Calculated properties

Crystal	Space group	Theory	Result
Mg$_{3}$CrHf$_{2}$N$_{6}$ (magnesium chromium hafnium nitride)	#12	DFT-r2SCAN	field gradient Vzz (Cr) 2.80 ×10²¹ V/m²; field gradient's asymmetry (Cr) 0.66; quadrupole coupling size (Cr) 10.2 MHz; highest NQR line (Cr) 5.44 MHz; field gradient Vzz (Hf) -3.77 ×10²¹ V/m²; field gradient's asymmetry (Hf) 0.66
intermetallic ZrRu$_{3}$Ga$_{2}$	#164	DFT-r2SCAN	field gradient Vzz (Zr) 2.58 ×10²¹ V/m²; field gradient's asymmetry (Zr) 0.00; quadrupole coupling size (Zr) 11.0 MHz; highest NQR line (Zr) 3.29 MHz; field gradient Vzz (Ga) -0.09 ×10²¹ V/m²; field gradient's asymmetry (Ga) 0.00
BaYb$_{2}$NiO$_{5}$ (barium ytterbium nickel oxide)	#71	r2SCAN+U	field gradient Vzz (Ba) -11.1 ×10²¹ V/m²; field gradient's asymmetry (Ba) 0.70; quadrupole coupling size (Ba) 63.2 MHz; highest NQR line (Ba) 34.1 MHz; field gradient Vzz (Ni) -12.9 ×10²¹ V/m²; field gradient's asymmetry (Ni) 0.03
intermetallic Sr$_{2}$Ag$_{4}$ZnSn$_{3}$	#115	DFT-r2SCAN	field gradient Vzz (Sr) 2.04 ×10²¹ V/m²; field gradient's asymmetry (Sr) 0.01; quadrupole coupling size (Sr) 15.1 MHz; highest NQR line (Sr) 2.51 MHz; field gradient Vzz (Zn) 1.79 ×10²¹ V/m²; field gradient's asymmetry (Zn) 0.00
NiRh$_{2}$ZnC (nickel rhodium zinc carbide)	#123	DFT-r2SCAN	field gradient Vzz (Zn) -2.06 ×10²¹ V/m²; field gradient's asymmetry (Zn) 0.00; quadrupole coupling size (Zn) 6.09 MHz; highest NQR line (Zn) 1.83 MHz; field gradient Vzz (C) -0.14 ×10²¹ V/m²; field gradient's asymmetry (C) 0.00
As2 Sn1 Te4	#63	r2SCAN+rVV10	field gradient Vzz (Sn) 21.1 ×10²¹ V/m²; field gradient's asymmetry (Sn) 0.30; field gradient Vzz (As) 2.11 ×10²¹ V/m²; field gradient's asymmetry (As) 0.96; quadrupole coupling size (As) 15.9 MHz; highest NQR line (As) 9.07 MHz
CeYBiO$_{2}$ (cerium yttrium bismuth oxide)	#107	DFT-r2SCAN	field gradient Vzz (O) -0.81 ×10²¹ V/m²; field gradient's asymmetry (O) 0.64; quadrupole coupling size (O) 0.499 MHz; highest NQR line (O) 0.140 MHz
HoNi2P2	I4/mmm	DFT-r2SCAN	field gradient Vzz (Ni) 1.21 ×10²¹ V/m²; field gradient's asymmetry (Ni) 0.00; quadrupole coupling size (Ni) 4.72 MHz; highest NQR line (Ni) 2.36 MHz; field gradient Vzz (P) 6.19 ×10²¹ V/m²; field gradient's asymmetry (P) 0.00
Pt6InAs	P4/mmm	DFT-r2SCAN	field gradient Vzz (In) 0.77 ×10²¹ V/m²; field gradient's asymmetry (In) 0.00; quadrupole coupling size (In) 14.3 MHz; highest NQR line (In) 2.39 MHz; field gradient Vzz (As) -0.34 ×10²¹ V/m²; field gradient's asymmetry (As) 0.00
La2RhCu2	C2/m	DFT-r2SCAN	field gradient Vzz (Rh) -12.3 ×10²¹ V/m²; field gradient's asymmetry (Rh) 0.65
FrKTe (francium potassium telluride)	#62	r2SCAN+rVV10	field gradient Vzz (Fr) 8.59 ×10²¹ V/m²; field gradient's asymmetry (Fr) 0.05; field gradient Vzz (K) 0.62 ×10²¹ V/m²; field gradient's asymmetry (K) 0.25; quadrupole coupling size (K) 0.903 MHz; highest NQR line (K) 0.456 MHz
Hf2Co3Ga	P63/mmc	DFT-r2SCAN	field gradient Vzz (Hf) -1.31 ×10²¹ V/m²; field gradient's asymmetry (Hf) 0.00; quadrupole coupling size (Hf) 106 MHz; highest NQR line (Hf) 22.8 MHz; field gradient Vzz (Co) -3.14 ×10²¹ V/m²; field gradient's asymmetry (Co) 0.81